Computed values

formula; space group; functional; m_e* [mₑ]
AcTc2O8I; P-3m1; r2SCAN meta-GGA; 1.70
tetragonal C7H4CuNS2; No. 82; r2SCAN+rVV10; 6.90
scheelite-type RuCsO4; -; r2SCAN meta-GGA; 6.90
rhombohedral Fe3V2WP6O24; No. 146; r2SCAN+U; 30.00